Computed values

RPBE//rev-vdW-DF2 gives chd adsorbed on Rh(111) precovered with 1.3 hfac per nm² (1.57 nm² cell, chd: 1,3-cyclohexadiene, hfac: hexafluoroacetylacetonate) (remark: the same calculation in rev-vdW-DF2 missed its lab check on clean surfaces) an adsorbate binding energy (negative = attractive) of -0.74 eV. optB88-vdW//rev-vdW-DF2 gives N2O adsorbed on the (0001) face of ruthenium already covered with 1.9 cyclopentadienyl ligands per square nanometer (1.59 nm² cell) (remark: the same calculation in rev-vdW-DF2 missed its lab check on clean surfaces) an adsorbate binding energy (negative = attractive) of -1.49 eV. rev-vdW-DF2 gives (CH3)3CNH2 on Ir(111) with 6.8 preadsorbed Cl atoms per nm² (1.03 nm² cell) (remark: this method missed its lab check on clean surfaces) an adsorbate binding energy (negative = attractive) of -1.41 eV and a change in E_ads with respect to the pristine surface (positive = less strongly bound) of 0.16 eV. rev-vdW-DF2//r2SCAN+rVV10 gives adsorbed HBr on a GaN(0001) surface with H on 75% of the top Ga atoms (coverage 0.95 per nm², intact) (remark: not checked against measurements; the slab has an unscreened polarization field; at best metastable, as a reacted form is lower in r2SCAN+rVV10) an electronic adsorption energy ΔE_ads, exothermic negative of -0.13 eV.